Simulation summary

Formula, Space group, Case, Functional, Remark, Result
Y3N2, P-3m1, -, optB88-vdW, -, electronic DOS in a window of about ±0.2 eV centered on the Fermi energy 0.311 states/eV per atom
monoclinic BeHgS2, "Cm, #8", under biaxial strain of +0.75% in the (001) plane, M06-2X, -, calculated minimum vertical band gap 4.604 eV
Cd5HgTe6, P31m, -, HSE06, -, hole conductivity effective mass (directional harmonic mean) 0.235 m_0
orthorhombic F6NO2V, "Cmmm, #65", -, rVV10, -, formation energy -1.96 eV per atom
cubic AlBBe, "F-43m, #216", -, r²SCAN, -, formation energy -0.09 eV per atom
tetragonal InTa3, "P4/mmm, #123", -, r²SCAN, -, cell length a 3.432 Å; lattice constant c 6.354 Å; mass per unit volume 14.59 g cm⁻³; mean distance to the closest neighbouring atom 2.868 Å; minimum first-shell distance around In 2.971 Å; largest In–ligand distance in the first coordination shell 3.432 Å
Zn6HfO8, Fm-3m, -, PBEsol, -, formation energy -1.68 eV per atom
tetragonal AlNaPo2, "I4/mcm, #140", -, PBEsol, doubtful, average electronic part of the relative permittivity 10.78; polarization-averaged long-wavelength refractive index 3.283
tetragonal Ag2BaCaF2Te2, "P4mm, #99", -, WC, -, calculated minimum vertical band gap 1.202 eV
rhombohedral F3K, "R-3m, #166", -, PET-MAD-S 1.6 (machine-learned potential), -, bulk modulus B 29 GPa
orthorhombic potassium cyanide (KCN), "Pmmn, #59", -, PET-OMat-S (machine-learned potential), -, V/N 23.6 A^3/atom
trigonal STeW, "P-3m1, #164", -, optB88-vdW, -, electronic DOS in a window of about ±0.2 eV centered on the Fermi energy 0.363 states/eV per atom
CrB-type niobium monoboride, -, "+4.5% biaxial strain parallel to (010), zero out-of-plane strain", r²SCAN, without LO-TO splitting, top zone-centre optical mode 505 cm⁻¹
hexagonal Mo3N4V, "P-6m2, #187", -, r2SCAN+SOC, -, formation energy -0.71 eV per atom
Hf3ZrS5Te3, P3m1, -, rVV10, -, calculated band-gap energy 0.00 eV
Y2AgF8, C2/m, -, PBEsol, -, lowest ω_opt(Γ) (< 0 if imaginary) 65.49 cm⁻¹
delafossite CoO2Pd, -, under biaxial strain of +2.4% in the (0001) plane, HSE06, -, electronic DOS in a window of about ±0.2 eV centered on the Fermi energy 0.079 states/eV per atom; strain energy 15.06 meV/atom; average in-plane stress (tensile positive) 9.472 GPa
rhombohedral GePbSi3, "R3m, #160", -, HISS, -, calculated band-gap energy 0.00 eV
tetragonal AuZn2Zr, "P4/mmm, #123", -, r²SCAN, -, electronic DOS in a window of about ±0.2 eV centered on the Fermi energy 0.733 states/eV per atom; mean Fermi velocity ⟨vF⟩ 4.840 10⁵ m/s; direction-averaged Drude plasma frequency 5.856 eV; Drude ħω_p (ab-plane component) 6.483 eV; intraband plasma energy for polarisation parallel to the c axis 4.337 eV; orientation-averaged ρλ product 8.705 10⁻¹⁶ Ω m²
tetragonal niobium disulfide (NbS2), "P42/mnm, #136", at 2.5 gigapascals, r²SCAN, -, lowest ω_opt(Γ) (< 0 if imaginary) 29.13 cm⁻¹
rhombohedral Ag2CaCl6Pb, "R3, #146", -, LDA, -, V/N 24.5 A^3/atom
monoclinic CaPZn, "C2/m, #12", -, PBEsol+D3(BJ), -, formation energy -0.80 eV per atom
orthorhombic BiLi2Rb, "Pmmn, #59", using the CsLi2Bi cell parameters, HSE06, -, calculated band-gap energy 0.50 eV
trigonal B4P3Sb, "P3m1, #156", +0.5% strain applied along the [1-100] axis, GFN1-xTB (tight binding), -, lowest ω_opt(Γ) (< 0 if imaginary) 88.73 cm⁻¹
tetragonal Bi2CaMn2, "I4/mmm, #139", at 0.5 gigapascals, SOGGA, -, V/N 23.9 A^3/atom
BaSn2, Fd-3m, -, MS-PBEl, -, formation energy -0.59 eV per atom
hexagonal Mg5Zn, "P-6m2, #187", -, r²SCAN, -, ρλ product along [001] 11.31 10⁻¹⁶ Ω m²
tetragonal Ag2CaGa4, "I4/mmm, #139", -, r²SCAN, -, electronic DOS in a window of about ±0.2 eV centered on the Fermi energy 0.424 states/eV per atom
BaPtSn2Si, I4mm, -, optB86b-vdW, -, V/N 24.4 A^3/atom
tetragonal MoPt3Zn2, "P4/mmm, #123", -, PBEsol, -, calculated band-gap energy 0.00 eV
rhombohedral CdMgS5Zn3, "R3m, #160", +2% strain applied along the [1-100] axis, PBEsol, -, lattice constant c 47.83 Å; mass per unit volume 3.888 g cm⁻³; mean distance to the closest neighbouring atom 2.352 Å; minimum first-shell distance around S 2.311 Å; largest S–ligand distance in the first coordination shell 2.511 Å; mean strain normal to the load axis -0.623 %
orthorhombic CaO6Pd2Sr, "Amm2, #38", -, r²SCAN, doubtful, conduction-band effective mass 1.19 m_0